r2SCAN run on rutile (TiO2) finished: energy of formation = -3.31 eV per atom [measured: formation enthalpy = -944 kJ/mol (rutile, 298 K)]
r2SCAN with HSE06 band edges run on Sr2SnO4 [Cmce], missing Sr atom, in the growth that favours it most finished: formation energy with Fermi level at valence band top (charge +1) = 2.48 eV, formation energy with Fermi level at valence band top (charge -1) = 4.87 eV, formation energy with Fermi level at valence band top (charge -2) = 6.47 eV
PBE0 run on theta-Al2O3 [C2/m], Ga substitutional on Al (remark: at or just beyond a band edge in HSE06) finished: transition level above valence band (0/-1) = 7.21 eV, transition level below conduction band (0/-1) = 0.11 eV
r2SCAN with HSE06 band edges run on Nb2NiRuSn2 [I-42d], In substitutional on Sn, in the growth that favours it most finished: formation energy with Fermi level at valence band top (charge 0) = 1.05 eV, formation energy with Fermi level at valence band top (charge -1) = 1.05 eV
HSE06 run on rutile SnO2 [P42/mnm], N–vacancy defect pair (N_O–v_O) (remark: at or just beyond a band edge in HSE06) finished: transition level above valence band (+1/-1) = 3.03 eV, transition level below conduction band (+1/-1) = -0.19 eV
r2SCAN+rVV10 run on ordered Mg0.25Cd0.75Te [I-42m] finished: energy above hull = 2 meV/atom, cohesive energy = 2.62 eV/atom, density = 5.28 g/cm³, formation energy with spin-orbit coupling = -0.635 eV/atom
r2SCAN run on hexagonal Mn3Ge, dilute limit of Sb doping (remark: it replaces Ge) finished: heat of solution at saturation = 0.62 eV, change of volume = 11.7 Å³ per solute atom
r2SCAN run on CrNiP [Pnma], (001)-oriented surface, terminated by Cr over P finished: moment within spheres of topmost atoms (Cr) = 3.34 μB
HSE06 run on LiBS2O8 [Pc], (010)-oriented surface, terminated by a half-occupied layer of O over O, O, O, S, B, Li, O, S, 2 O, O, O, 2 O, S, O, Li, B, S, O, O, O, 2 O and O, from the bulk band edges finished: electron affinity = 1.85 eV
r2SCAN run on SrMg2P2 [P-3m1], (10-12)-oriented surface, terminated by P over Mg finished: outer atoms move out from slab middle (P) = -0.11 Å
r2SCAN with HSE06 band edges run on half-Heusler YNiSb, O substitutional on Sb, in the growth that favours it most finished: formation energy with Fermi level in mid gap = 4.49 eV
r2SCAN run on alpha-B6O, (0001)-oriented surface, terminated by O over 3 B and, on the other side, terminated by 3 B over 3 B finished: mean surface energy = 3.33 J/m², filled surface states above valence top = 0.86 eV, mean tensile surface stress averaged over directions = 1.6 N/m